1. V5Si (Cmmm, No. 65): DFT (PBEsol) min. optical phonon freq. at Γ (imag. as negative) 136.5 cm-1